DFT results

BiTeSe3 [P21/m] / r2SCAN+rVV10 / magnetic moment 0.00 μ_B/atom
Na5Mn2AlF12 [P-1] / r2SCAN+U / magnetic moment 0.00 μ_B/atom
intermetallic Pd2Bi [P63/mmc] / r2SCAN+rVV10 / magnetic moment 0.00 μ_B/atom
Ba3Al2Sb4 [Pnnm] / DFT-r2SCAN / magnetic moment 0.00 μ_B/atom
HfOSe [P213] / r2SCAN+rVV10 / magnetic moment 0.00 μ_B/atom
intermetallic TiMoRu2 [Fm-3m] / DFT-PBEsol / magnetic moment 0.00 μ_B/atom
thulium rhodium telluride (TmRhTe) [F-43m] / r2SCAN+rVV10 (remark: 4f moments left out) / magnetic moment 0.00 μ_B/atom
ordered Mg0.5Zn1.5NI [Pbca] / r2SCAN+rVV10 / magnetic moment 0.00 μ_B/atom
potassium sodium lithium phosphide (KNaLiP7) [P212121] / DFT-r2SCAN / magnetic moment 0.00 μ_B/atom
LaCu2Sn2 [P4/nmm] / DFT-r2SCAN / magnetic moment 0.00 μ_B/atom
intermetallic PtAu4 [R-3m] / DFT-r2SCAN / magnetic moment 0.00 μ_B/atom
gadolinium copper oxide (GdCuO2) [Pnma] / DFT-r2SCAN / magnetic moment 0.00 μ_B/atom